Computed values

Task: estimate the r2SCAN shifted to the HSE06 gap result for Sr3Al2ZrO8 (P-3m1).
Answer: energy at which direct absorption first reaches 1 per micrometre 5.17 eV, calculated optical absorption onset relative to Eg 0.11 eV, energy at which direct absorption first reaches 10 per micrometre 5.83 eV, α at 589 nm (direct transitions only) 0.00 per μm and theoretical maximum power conversion efficiency of a 0.5 μm thick solar cell from direct absorption 0.0 %

Q: What does r2SCAN shifted to the HSE06 gap give for SnZnGe2O6 (C2/c)?
A: The energy at which direct absorption first reaches 1 per micrometre is 3.43 eV, the calculated optical absorption onset relative to Eg is 0.10 eV, the energy at which direct absorption first reaches 10 per micrometre is 3.97 eV, the α at 589 nm (direct transitions only) is 0.00 per μm and the theoretical maximum power conversion efficiency of a 0.5 μm thick solar cell from direct absorption is 1.5 %.

Task: estimate the r2SCAN shifted to the HSE06 gap result for NpCa2O5 (C2/c).
Answer: energy at which direct absorption first reaches 1 per micrometre 4.84 eV, calculated optical absorption onset relative to Eg 1.01 eV, energy at which direct absorption first reaches 10 per micrometre 5.07 eV, α at 589 nm (direct transitions only) 0.00 per μm and theoretical maximum power conversion efficiency of a 0.5 μm thick solar cell from direct absorption 0.0 %

Q: What does r2SCAN+rVV10 shifted to the HSE06 gap give for C6H8Li2O10S2 (P-1)?
A: The energy at which direct absorption first reaches 1 per micrometre is 5.10 eV, the calculated optical absorption onset relative to Eg is 0.00 eV, the energy at which direct absorption first reaches 10 per micrometre is 5.11 eV, the α at 589 nm (direct transitions only) is 0.00 per μm and the theoretical maximum power conversion efficiency of a 0.5 μm thick solar cell from direct absorption is 0.0 %.

Task: estimate the r2SCAN shifted to the HSE06 gap result for NbNdBa2O6 (C2/m) (remark: 4f levels left out).
Answer: energy at which direct absorption first reaches 1 per micrometre 4.78 eV, calculated optical absorption onset relative to Eg 0.22 eV, energy at which direct absorption first reaches 10 per micrometre 4.97 eV, α at 589 nm (direct transitions only) 0.00 per μm and theoretical maximum power conversion efficiency of a 0.5 μm thick solar cell from direct absorption 0.0 %

Q: What does r2SCAN shifted to the HSE06 gap give for Li3BO3 (P2_1/c)?
A: The energy at which direct absorption first reaches 1 per micrometre is 7.93 eV, the calculated optical absorption onset relative to Eg is 0.66 eV, the energy at which direct absorption first reaches 10 per micrometre is 8.66 eV, the α at 589 nm (direct transitions only) is 0.00 per μm and the theoretical maximum power conversion efficiency of a 0.5 μm thick solar cell from direct absorption is 0.0 %.

Q: What does r2SCAN shifted to the HSE06 gap give for BeBaO2 (P3_121)?
A: The energy at which direct absorption first reaches 1 per micrometre is 6.06 eV, the calculated optical absorption onset relative to Eg is 0.26 eV, the energy at which direct absorption first reaches 10 per micrometre is 6.53 eV, the α at 589 nm (direct transitions only) is 0.00 per μm and the theoretical maximum power conversion efficiency of a 0.5 μm thick solar cell from direct absorption is 0.0 %.

Q: What does r2SCAN shifted to the HSE06 gap give for MgCuF5 (Immm)?
A: The energy at which direct absorption first reaches 1 per micrometre is 3.98 eV, the calculated optical absorption onset relative to Eg is 0.05 eV, the energy at which direct absorption first reaches 10 per micrometre is 4.09 eV, the α at 589 nm (direct transitions only) is 0.00 per μm and the theoretical maximum power conversion efficiency of a 0.5 μm thick solar cell from direct absorption is 0.0 %.

Task: estimate the r2SCAN+rVV10 shifted to the HSE06 gap result for SmBr3 (Cmcm) (remark: 4f levels left out).
Answer: energy at which direct absorption first reaches 1 per micrometre 4.39 eV, calculated optical absorption onset relative to Eg 0.71 eV, energy at which direct absorption first reaches 10 per micrometre 4.87 eV, α at 589 nm (direct transitions only) 0.00 per μm and theoretical maximum power conversion efficiency of a 0.5 μm thick solar cell from direct absorption 0.0 %

Task: estimate the r2SCAN+rVV10 shifted to the HSE06 gap result for C12H8AgN3O3S (P-1).
Answer: energy at which direct absorption first reaches 1 per micrometre 3.30 eV, calculated optical absorption onset relative to Eg 0.13 eV, energy at which direct absorption first reaches 10 per micrometre 3.82 eV, α at 589 nm (direct transitions only) 0.00 per μm and theoretical maximum power conversion efficiency of a 0.5 μm thick solar cell from direct absorption 2.1 %

Q: What does r2SCAN+rVV10 shifted to the HSE06 gap give for NpCs4Cl7 (C2/m)?
A: The energy at which direct absorption first reaches 1 per micrometre is 4.64 eV, the calculated optical absorption onset relative to Eg is 0.87 eV, the energy at which direct absorption first reaches 10 per micrometre is 4.85 eV, the α at 589 nm (direct transitions only) is 0.00 per μm and the theoretical maximum power conversion efficiency of a 0.5 μm thick solar cell from direct absorption is 0.0 %.

Q: What does r2SCAN+U shifted to the HSE06 gap give for VZnFrF6 (Imma)?
A: The energy at which direct absorption first reaches 1 per micrometre is 6.10 eV, the calculated optical absorption onset relative to Eg is 2.40 eV, the energy at which direct absorption first reaches 10 per micrometre is 7.44 eV, the α at 589 nm (direct transitions only) is 0.00 per μm and the theoretical maximum power conversion efficiency of a 0.5 μm thick solar cell from direct absorption is 0.0 %.

Task: estimate the r2SCAN+U shifted to the HSE06 gap result for CoLa4LiO8 (Cmmm).
Answer: energy at which direct absorption first reaches 1 per micrometre 3.57 eV, calculated optical absorption onset relative to Eg 0.16 eV, energy at which direct absorption first reaches 10 per micrometre 4.15 eV, α at 589 nm (direct transitions only) 0.00 per μm and theoretical maximum power conversion efficiency of a 0.5 μm thick solar cell from direct absorption 0.9 %

Q: What does r2SCAN+U+rVV10 shifted to the HSE06 gap give for WO3N2H4 (P3_221)?
A: The energy at which direct absorption first reaches 1 per micrometre is 4.81 eV, the calculated optical absorption onset relative to Eg is 0.15 eV, the energy at which direct absorption first reaches 10 per micrometre is 4.99 eV, the α at 589 nm (direct transitions only) is 0.00 per μm and the theoretical maximum power conversion efficiency of a 0.5 μm thick solar cell from direct absorption is 0.0 %.

Q: What does r2SCAN shifted to the HSE06 gap give for Cs3PrP2O8 (P-3m1) (remark: 4f levels left out)?
A: The energy at which direct absorption first reaches 1 per micrometre is 6.41 eV, the calculated optical absorption onset relative to Eg is 0.11 eV, the energy at which direct absorption first reaches 10 per micrometre is 6.89 eV, the α at 589 nm (direct transitions only) is 0.00 per μm and the theoretical maximum power conversion efficiency of a 0.5 μm thick solar cell from direct absorption is 0.0 %.

Task: estimate the r2SCAN shifted to the HSE06 gap result for CaB2S4 (P21/c).
Answer: energy at which direct absorption first reaches 1 per micrometre 4.07 eV, calculated optical absorption onset relative to Eg 0.19 eV, energy at which direct absorption first reaches 10 per micrometre 4.75 eV, α at 589 nm (direct transitions only) 0.00 per μm and theoretical maximum power conversion efficiency of a 0.5 μm thick solar cell from direct absorption 0.0 %